- Bi3SbSe3Te3 (Pm), sheet, layer count 1: PBE+D3(BJ) formation energy -0.19 eV/atom
- α-PbO2-type SnO2 (Pbcn), (001) surface, 5.3 Å film: DFT-PBE ionization energy 7.16 eV; vs lab value: SnO2 (P42/mnm): ionisation energy 7.9 eV (valence band maximum relative to vacuum)
- CoNi3(0001) surface (P63/mmc), 8.0 Å slab: DFT (LDA) net magnetic moment 0.90 μB/atom
- chalcopyrite ZnGeP2(110) surface (I-42d), 5.8 Å slab: r²SCAN+D3(BJ) (remark: doubtful: it includes the strain energy of another functional's geometry) surface energy 1.07 J/m2
- Ba3Hf2SnO9 (P-3m1), neutral Hf-on-Ba antisite (site 1 of 2), 30-atom cell: DFT-PBE mean outward shift of the defect site's first shell of neighbours 0.001 Å, largest shift of a host atom 1.442 Å
- Au2ZnSiO4 (P-3m1), N substituting for O (3-fold site), 6.25% N: PBE+D3(BJ) (remark: doubtful) density of states within about 0.4 eV of the Fermi level 0.422 states/eV per atom
- MnFe6 (C2/m): MEAM (force field) volume 11.9 Å³/atom
- ordered In0.5Ga0.5Se (P3m1), Zn_Ga (site 1 of 2), substitution level 1/8: PBE+D3(BJ) (remark: doubtful: the moment doesn't fit the electron count, so bands are partly filled on this k-mesh) net spin moment of the cell 0.553 μB, largest spin moment on one atom 0.020 μB
- NbWMo2S8 (P1), As_S (site 5 of 8), substitution level 1/24: GFN1-xTB (tight binding) density of states within about 0.4 eV of the Fermi level 0.462 states/eV per atom
- TiCrN2(110) surface (P4/mmm), 8.4 Å slab: WC density of states within about 0.2 eV of the Fermi level 0.411 states/eV per atom, spin polarisation near the Fermi level 23.15 %, largest spin moment on one atom 2.532 μB
- ZnSnO3(001) surface (C2/m), 7.6 Å slab: DFT-PBE ionization energy 7.67 eV
- In2Ga2AlAs2P3 (Cm): PBEsol+D3(BJ) (remark: doubtful: it includes the strain energy of another functional's geometry) energy of mixing from In2Ga2AlP5 and In2Ga2AlAs5 in the Cm structure 3.467 meV/atom
- GaVC2(11-20) surface (P63mc), 8.2 Å slab: revPBE electron affinity 3.50 eV
- MgScGaO4 (Imma): DFT (r2SCAN) lattice constant a 5.995 Å, lattice constant b 6.132 Å, lattice constant c 8.534 Å
- CdBiS2Br(010) surface (C2/m), 8.0 Å slab: DFT (r2SCAN) ionization energy 6.39 eV
- RbAsF6 (R-3), (11-20) surface, 7.8 Å film: RPBE electron affinity 4.04 eV
- Sn2Hf3GeSi2O16 (Pmm2): DFT-PBE (remark: doubtful: it includes the strain energy of another functional's geometry) energy of mixing from SnGe2SiO8 and SnHf2SiO8 in the Imm2 structure 13.85 meV/atom
- rock-salt YN (Fm-3m), (001) surface, 7.4 Å film: HSE06@PBE ionization energy 3.89 eV
- ZnSiN2 (R3m), Al_Si, at a (0001) biaxial strain of -1.6% (ordered structure's axes), site fraction 1/7: DFT-PBEsol (remark: doubtful: it includes the strain energy of another functional's geometry) substitution energy -0.60 eV
- MgGeSi2O6 (R3): HSE06@PBE calculated smallest direct gap 4.601 eV
- WMoS2Se2 (Cm), sheet, 2-layer stack: PBE0@PBE (remark: doubtful) electron affinity 3.45 eV
- ilmenite LiNbO3(0001) surface, 4.7 Å slab: DFT-PBEsol ionization energy 6.65 eV
- WMoS2Te2 (P-6m2), P_S, at a (0001) biaxial strain of -1.6% (ordered structure's axes), site fraction 1/8: DFT (LDA) (remark: doubtful: it includes the strain energy of another functional's geometry) substitution energy 1.30 eV
- Ti2N2ClBr (Pmm2), sheet, 2-layer stack: PBE+D3(BJ) mean distance to the nearest neighbour 2.174 Å, height between the outermost atoms 13.37 Å, mean spacing of the layers 8.023 Å
- calcite-type InBO3 (R-3c), neutral H_i, 40-atom supercell, referenced to the pure elements: DFT (r2SCAN) formation energy 2.48 eV
- defect chalcopyrite CdAl2Te4, Au_Cd, substitution level 1/5: SevenNet-0 (machine-learned potential) substitution energy 0.67 eV
- modified-fluorite RuO2(110) surface, 6.8 Å slab: DFT-PBEsol surface energy 1.90 J/m2
- Sr2TiMnO6 (P4/mmm): DFT-PBEsol (remark: not the ground state) largest spin moment on one atom 2.492 μB
- Y2AlSi2 (Immm): PW91 calculated band gap 0.00 eV
- rutile VO2(001) surface, 7.1 Å slab: DFT-PBE mean distance to the nearest neighbour 1.836 Å, distance between the film's outermost nuclei 5.666 Å, shortest distance between two atoms 1.772 Å
- CoNi2Si6 (P-3m1), (10-10) surface, 6.5 Å film: PET-OMat-S (machine-learned potential) surface energy 1.49 J/m2
- Al2NP(11-20) surface (P3m1), 6.9 Å slab: DFT-PBE (remark: doubtful: it includes the strain energy of another functional's geometry) surface energy 0.34 J/m2